Computed values

r2SCAN+rVV10 predicts that antipolar orthorhombic (Pbca) HfO2 with Sc on 6.25% of the cation sites and compensating vacancies on 1.56% of the O sites (clamped to the polar phase's (111) plane at -1% biaxial strain, in its own lowest orientation, one quasi-random Hf30Sc2O63 cell) (remark: not checked against measurements) has an energy relative to the polar Pca21 film of -19.9 meV per formula unit.

r2SCAN gives P42/nmc tetragonal ZrO2, Y on 12.5% of cation sites, compensating O vacancies on 3.12% of O sites (Zr28Y4O62 SQS supercell, one configuration, matched to the polar phase's (001) plane at -2% biaxial strain, own lowest-energy orientation) (remark: the same calculation in r2SCAN+rVV10 missed its lab check; a more distorted form of the stress-free polar phase is lower) an energy relative to the polar Pca21 film of -54.0 meV per formula unit.

r2SCAN predicts that polar o-ZrO2 with 6.25% of the cations replaced by Lu and 1.56% of the O sites left vacant as compensation (Zr30Lu2O63 SQS supercell, one configuration, matched to the polar phase's (111) plane at 0% biaxial strain, own lowest-energy orientation) (remark: not checked against measurements) has an energy relative to the polar Pca21 film of 0.0 meV per formula unit.

HSE06 on r2SCAN+rVV10 geometries gives polar o-ZrO2 with 6.25% of the cations replaced by Sr and 3.12% of the O sites left vacant as compensation (Zr30Sr2O62 SQS supercell, one configuration, matched to the polar phase's (001) plane at +2% biaxial strain, own lowest-energy orientation) (remark: not checked against measurements) an energy relative to the polar Pca21 film of -17.4 meV per formula unit.

r2SCAN predicts that Ga-doped antipolar orthorhombic Pbca Hf0.5Zr0.5O2 with 12.5% Ga on the cation sites and 3.12% charge-compensating O vacancies on the O sites (Hf14Zr14Ga4O62 SQS supercell, one configuration, matched to the polar phase's (001) plane at -2% biaxial strain, own lowest-energy orientation) (remark: not checked against measurements) has an energy relative to the polar Pca21 film of 4.9 meV per formula unit.

PBEsol gives Gd-doped antipolar orthorhombic Pbca ZrO2 with 12.5% Gd on the cation sites and 3.12% charge-compensating O vacancies on the O sites (Zr28Gd4O62 SQS supercell, one configuration, matched to the polar phase's (111) plane at +2% biaxial strain, own lowest-energy orientation) (remark: not checked against measurements; the polar phase is strongly distorted; a more distorted form of the stress-free polar phase is lower) an energy relative to the polar Pca21 film of -19.5 meV per formula unit.

r2SCAN gives polar o-Hf0.5Zr0.5O2 with 3.12% of the cations replaced by Be and 1.56% of the O sites left vacant as compensation (Zr16Hf15BeO63 SQS supercell, one configuration, matched to the polar phase's (111) plane at +2% biaxial strain, own lowest-energy orientation) (remark: not checked against measurements) an energy relative to the polar Pca21 film of 0.0 meV per formula unit.

LDA predicts that In-substituted m-phase HfO2 (P21/c) with an In cation fraction of 6.25% and a compensating O-vacancy fraction of 1.56% (Hf30In2O63 SQS supercell, one configuration, matched to the polar phase's (001) plane at 0% biaxial strain, own lowest-energy orientation) (remark: not checked against measurements) has an energy relative to the polar Pca21 film of -40.9 meV per formula unit.

r2SCAN+rVV10 predicts that Ba-substituted m-phase Hf0.5Zr0.5O2 (P21/c) with a Ba cation fraction of 6.25% and a compensating O-vacancy fraction of 3.12% (Hf15Zr15Ba2O62 SQS supercell, one configuration, matched to the polar phase's (111) plane at 0% biaxial strain, own lowest-energy orientation) (remark: not checked against measurements) has an energy relative to the polar Pca21 film of 70.1 meV per formula unit.

LDA predicts that Ba-substituted m-phase Hf0.5Zr0.5O2 (P21/c) with a Ba cation fraction of 3.12% and a compensating O-vacancy fraction of 1.56% (Zr16Hf15BaO63 SQS supercell, one configuration, matched to the polar phase's (111) plane at 0% biaxial strain, own lowest-energy orientation) (remark: not checked against measurements; the monoclinic phase is strongly distorted) has an energy relative to the polar Pca21 film of 77.7 meV per formula unit.

r2SCAN gives Sr-substituted m-phase Hf0.5Zr0.5O2 (P21/c) with a Sr cation fraction of 3.12% and a compensating O-vacancy fraction of 1.56% (Zr16Hf15SrO63 SQS supercell, one configuration, matched to the polar phase's (111) plane at +1% biaxial strain, own lowest-energy orientation) (remark: not checked against measurements) an energy relative to the polar Pca21 film of 27.6 meV per formula unit.

HSE06 on r2SCAN+rVV10 geometries predicts that tetragonal (P42/nmc) ZrO2 with Mg on 6.25% of the cation sites and compensating vacancies on 3.12% of the O sites (clamped to the polar phase's (111) plane at 0% biaxial strain, in its own lowest orientation, one quasi-random Zr30Mg2O62 cell) (remark: the same calculation in r2SCAN+rVV10 missed its lab check) has an energy relative to the polar Pca21 film of -6.1 meV per formula unit.